First-principles data

RPBE at r²SCAN's lattice gives a complex of tin replacing silicon and phosphorus replacing silicon (Sn_Si–P_Si) in alpha-quartz SiO2 (charge state +1, C1 symmetry) an interatomic distance d_P–O from the defect P, averaged over 4 adjacent O atoms of 1.553 Å.